V2SbAsO6 (R3, No. 146) by r²SCAN => highest magnetic moment on any atom 1.41 μ_B, Js 0.00 T
ferric oxide (C2, No. 5) by r2SCAN+U => ΔHf -1.7 eV/atom; vs lab value: Fe2O3 (trigonal, R-3c): formation enthalpy -822.2 kJ/mol, or -1.704 eV/atom (293 K)
Ca2N3 (R-3m, No. 166) by GGA-PBE => highest magnetic moment on any atom 0.09 μ_B, Js 0.09 T, absolute spin polarisation at the Fermi level 5 %, ferromagnetic stabilization energy relative to the lowest competing magnetic order 3 meV per magnetic atom
YFe4Co (P-6m2, No. 187) by r²SCAN => crystallographic density Dx 7.00 g/cm^3, signed distance to the hull of all other phases (positive above) 30 meV/atom, E_coh 4.65 eV/atom, density of states at the Fermi energy 0.55 per eV per atom
RbAgNiF6 (F-43m, No. 216) by r2SCAN+U => ΔHf -2.0 eV/atom
Co2VSb (Fm-3m, No. 225) by r²SCAN => highest magnetic moment on any atom 1.51 μ_B, Js 0.87 T, absolute spin polarisation at the Fermi level 100 %, ferromagnetic stabilization energy relative to the lowest competing magnetic order 95.1 meV per magnetic atom
TlAsF6 (R-3) by r²SCAN => calculated E_gap 5.5 eV
MgMnSe2 (P-4m2, No. 115) by r²SCAN => crystallographic density Dx 3.84 g/cm^3, signed distance to the hull of all other phases (positive above) 7 meV/atom, E_coh 3.70 eV/atom
NaMnSe2 (P3m1, No. 156) by r2SCAN+rVV10 => highest magnetic moment on any atom 3.98 μ_B, Js 0.48 T, absolute spin polarisation at the Fermi level 100 %, ferromagnetic stabilization energy relative to the lowest competing magnetic order 5 meV per magnetic atom
Co2Ni2B (Ibam, No. 72) by r²SCAN => highest magnetic moment on any atom 1.88 μ_B, Js 1.03 T, absolute spin polarisation at the Fermi level 40 %, ferromagnetic stabilization energy relative to the lowest competing magnetic order 10 meV per magnetic atom
MgMn5As4 (Aea2, No. 41), transition: Néel by r2SCAN fit to orders, Monte Carlo => Néel temperature from energy mapping 559 K
Ca2MnNi3 (R-3m, No. 166) by r²SCAN => highest magnetic moment on any atom 3.66 μ_B, Js 0.51 T, absolute spin polarisation at the Fermi level 13 %, ferromagnetic stabilization energy relative to the lowest competing magnetic order 74 meV per magnetic atom